Calculated properties

With PET-OMat-S+D3(BJ) (machine-learned potential), we obtain for InGaSe₂Te in Cm (remark: without LO-TO splitting) a maximum zone-center phonon frequency (no LO-TO splitting) of 285 cm^-1. Calculations on ScRh₃B₂ in P6/mmm (+1.5% shear strain between [0001] and [1-100]) with DFT-r2SCAN (remark: without LO-TO splitting) yield a maximum zone-center phonon frequency (no LO-TO splitting) of 640 cm^-1.